Simulation summary

| formula | symmetry | method | formation enthalpy [eV/atom] |
|---|---|---|---|
| Sc₂AgZn | #123 | AM05 | -0.3 |
| PtPbSeTe | Pmn21 | r2SCAN+rVV10 | -0.3 |